Calculated properties

We ran r2SCAN on AgZnVO4 (I-4) and found that its electronic permittivity by r2SCAN is 3.90. When Sr(SCN)2 (P-4m2) is calculated with r2SCAN, the electronic permittivity by r2SCAN is 3.06.